Ca3Ni4Zn2 [C2/m] was studied in r2SCAN, where its Ca 3d PDOS at E_F (states/eV/Ca atom) equals 0.26, its Ni 3d PDOS at E_F (states/eV/Ni atom) equals 0.48 and its Zn 3d PDOS at E_F (states/eV/Zn atom) equals 0.013.